Computed values

Formula & Case & Method & ¹³C hyperfine tensor eigenvalue with the smallest absolute value [MHz] & Middle principal component of the carbon-13 HFC tensor (ordered by magnitude) [MHz] & Largest-magnitude principal value of the ¹³C hyperfine tensor [MHz] & Core polarisation term of the ¹³C isotropic HFCC [MHz] \\
\hline
4H-SiC & complex formed by a B-on-Si substitution and a Cl-on-C substitution, 4H polytype, charge +1, spin 1/2, on the hexagonal site of C and the quasi-cubic site of Si, about C1 symmetry, nucleus: C with 4 Si at 1.88 to 1.90 Å, 4.4 Å from the atom with the most spin & hybrid DFT (HSE06) & 22.6 & 22.7 & 27.2 & -1.01 \\
cubic diamond (C) & substitutional Au, charge +2, spin 1/2, about C3v symmetry, nucleus: C with 3 C at 1.50 Å and 1 Au at 1.89 Å, with the most spin & hybrid DFT (HSE06) & 15.3 & 15.3 & 171 & -63.3 \\